* beta-Ga2O3 in C2/m, vacancy of O next to interstitial H: HSE06 pair binding energy for (v_O-H_i)^3+ formed from v_O^2+ + H_i^+ (positive means attraction) -0.51 eV
* diamond-cubic Ge in Fd-3m, Te on Ge's site: HSE06 defect magnetic moment μ in the q = +2 state 0 μ_B
* cubic TiBaO3, (100) slab, terminated by BaO over TiO2 and, on the other side, terminated by TiO2 over BaO: r²SCAN mean specific surface energy 1.13 J m⁻², energy of occupied surface states above the valence band maximum 1.25 eV, depth of empty surface states below the conduction band minimum 0.24 eV, azimuthally averaged mean surface stress (tensile > 0) 2.4 N/m
* Fe3CoSi4 in R3, (01-12) surface, ending in Si over FeSi and Fe and, on the other side, ending in Si over FeSi and Co: r²SCAN mean specific surface energy 2.16 J m⁻², azimuthally averaged mean surface stress (tensile > 0) 1.6 N/m